formula	space group	system	theory	remark	formation energy [eV atom⁻¹]
NaLi5S6	R32	-	r2SCAN meta-GGA	-	-1.0
Ni5Co	P4/mmm	-	PET-OMat-S (machine-learned potential)	-	0.0
NbTi3Li2O8	P4_332	-	DFT (PBEsol)	-	-2.8
orthorhombic antiperovskite Ca3SiO	Pnma	-	r2SCAN meta-GGA	-	-1.6
Ga2Ni2Y	Fddd	-	DFT-LDA	-	-0.6
CuPtNiGa	P4/nmm	-	r2SCAN meta-GGA	doubtful: it includes the strain energy of another functional's geometry	-0.3
Ni2FeS4	C2/m	-	DFT-LDA	doubtful: it includes the strain energy of another functional's geometry	-0.6
Re4Se5Te3	P3m1	-	rev-vdW-DF2	doubtful: it relaxed to a cell whose proportions differ from the given one's by over 8%	0.0
Lu2BaO4	Fd-3m	-	LAK	doubtful: it includes the strain energy of another functional's geometry	-3.6
Cu3BeO4	P-43m	-	r2SCAN meta-GGA	-	-1.1
BiSn2SbTe5	P1	-	DFT (PBEsol)	-	-0.2
Ni7Rh	Fm-3m	-	RPA@PBEsol	doubtful: it includes the strain energy of another functional's geometry	0.0
MoTaTi4Zr2Ge4	I4mm	-	AM05	doubtful: it includes the strain energy of another functional's geometry	-0.6
CdAg2GeTe3S	P1	ordered P1 structure with 50% unlike-atom pairs	DFT (PBEsol)	-	-0.1
InCa5	C2/m	-	HSE06 hybrid DFT	-	-0.2
LiPd2Zn	Fm-3m	-	r2SCAN meta-GGA	-	-0.6